Simulation summary

## single titanium atom on the (0001) face of magnesium
DFT (PBEsol) results
remark: the same calculation in r2SCAN+rVV10 missed its lab check on barriers
lowest-barrier direction's hop activation energy: 0.040 eV

## Ni on 1L 1T-ZrS₂ (one adsorbed atom)
DFT (PBEsol) results
remark: the same calculation in r2SCAN+rVV10 missed its lab check on barriers
lowest-barrier direction's hop activation energy: 1.187 eV

## isolated Sn adatom on the clean (001) surface of tetragonal β-Mo₂N-type W₂N
rev-vdW-DF2 results
remark: the same calculation in r2SCAN+rVV10 missed its lab check on barriers; the surface is metastable, as it has a lower form
lowest-barrier direction's hop activation energy: 1.191 eV

## single Co adatom on Al(111) with Ge in a quarter of its top layer
r²SCAN+rVV10 in VASP results
remark: not checked against measurements; the adatom is metastable, as it's lower once it enters or rearranges the surface; functionals disagree on its spin; the added element's arrangement is assumed
lowest-barrier direction's hop activation energy: 0.316 eV

## single tin atom on the (111) face of nickel
RPBE results
remark: the same calculation in r2SCAN+rVV10 missed its lab check on barriers
lowest-barrier direction's hop activation energy: 0.053 eV

## single boron atom on the (0001) face of osmium
r²SCAN+rVV10 results
remark: this method missed its lab check on barriers
lowest-barrier direction's hop activation energy: 0.631 eV

## a single Al adatom on bare TiC(100)
r²SCAN+rVV10 results
remark: this method missed its lab check on barriers
lowest-barrier direction's hop activation energy: 0.527 eV

## lone Mn atom adsorbed on Cu(110) with both in-plane lattice constants expanded by 1.5%
r²SCAN+rVV10 results
remark: not checked against measurements
lowest-barrier direction's hop activation energy: 0.128 eV
second-lowest directional hopping barrier for surface diffusion: 1.088 eV
E_exch, barrier for swapping with a top-layer atom: 0.255 eV

## single Co adatom on bare rutile TiO2(110)
rev-vdW-DF2 results
remark: the same calculation in r2SCAN+rVV10 missed its lab check on barriers; the adatom is metastable, as it's lower once it enters or rearranges the surface; depends on the slab's thickness
lowest-barrier direction's hop activation energy: 0.586 eV
second-lowest directional hopping barrier for surface diffusion: 0.961 eV

## single bismuth atom on the (211) face of molybdenum
RPBE results
remark: the same calculation in r2SCAN+rVV10 missed its lab check on barriers
lowest-barrier direction's hop activation energy: 0.365 eV
second-lowest directional hopping barrier for surface diffusion: 1.222 eV
E_exch, barrier for swapping with a top-layer atom: 1.557 eV

## single chromium atom on the (111) face of palladium
RPBE results
remark: the same calculation in r2SCAN+rVV10 missed its lab check on barriers; the slab's magnetism may be an artefact
lowest-barrier direction's hop activation energy: 0.071 eV

## single sodium atom on the (111) face of iridium
DFT (PBEsol) results
remark: the same calculation in r2SCAN+rVV10 missed its lab check on barriers
lowest-barrier direction's hop activation energy: 0.020 eV

## a single Ni adatom on Rh(111) under 1.5% of biaxial tension
DFT (PBEsol) results
remark: not checked against measurements
lowest-barrier direction's hop activation energy: 0.161 eV

## Si on 1L 1T-PtS₂ (one adsorbed atom)
HSE06//r²SCAN+rVV10 results
remark: the same calculation in r2SCAN+rVV10 missed its lab check on barriers
lowest-barrier direction's hop activation energy: 0.193 eV

## a single Os adatom on bare α-Al2O3(0001)
HSE06//r²SCAN+rVV10 results
remark: the same calculation in r2SCAN+rVV10 missed its lab check on barriers
lowest-barrier direction's hop activation energy: 0.368 eV

## Ir single adatom on one-layer WSe₂, 3% biaxial stretch
HSE06//r²SCAN+rVV10 results
remark: the same calculation in r2SCAN+rVV10 missed its lab check on barriers
lowest-barrier direction's hop activation energy: 1.118 eV

## a single Ge adatom on Ag(100)
r²SCAN+rVV10 results
remark: this method missed its lab check on barriers
lowest-barrier direction's hop activation energy: 0.770 eV
E_exch, barrier for swapping with a top-layer atom: 0.571 eV

## single rhenium atom on the (0001) face of cobalt
r²SCAN+rVV10 results
remark: this method missed its lab check on barriers
lowest-barrier direction's hop activation energy: 0.146 eV

## lone Ni atom adsorbed on Pt(111) with both in-plane lattice constants expanded by 1.5%
r²SCAN+rVV10 results
remark: not checked against measurements; the slab's magnetism may be an artefact
lowest-barrier direction's hop activation energy: 0.245 eV

## single Ga adatom on uncoated InP(110)
HSE06//r²SCAN+rVV10 results
remark: the same calculation in r2SCAN+rVV10 missed its lab check on barriers
lowest-barrier direction's hop activation energy: 0.122 eV
second-lowest directional hopping barrier for surface diffusion: 0.324 eV

## lone Ga atom adsorbed on H-covered Si(100)-2×1 (two H per dimer, one on each Si atom)
HSE06//r²SCAN+rVV10 results
remark: the same calculation in r2SCAN+rVV10 missed its lab check on barriers
lowest-barrier direction's hop activation energy: 0.111 eV
second-lowest directional hopping barrier for surface diffusion: 0.173 eV

## a single Fe adatom on diamond(111), with one H on each top C atom
r²SCAN+rVV10 results
remark: this method missed its lab check on barriers; the search for paths was incomplete
lowest-barrier direction's hop activation energy: 0.006 eV

## Nb monomer on monolayer WS₂
rev-vdW-DF2 results
remark: the same calculation in r2SCAN+rVV10 missed its lab check on barriers; a closer site of lower spin may have been missed; the adatom is metastable, as it's lower once it enters or rearranges the surface
lowest-barrier direction's hop activation energy: 0.697 eV

## C on 1L 1T-PtSe₂ (one adsorbed atom)
HSE06//r²SCAN+rVV10 results
remark: the same calculation in r2SCAN+rVV10 missed its lab check on barriers; the adatom is metastable, as it's lower once it enters or rearranges the surface; it may sink or react before it hops; assumes that the spin changes freely along the path
lowest-barrier direction's hop activation energy: 1.764 eV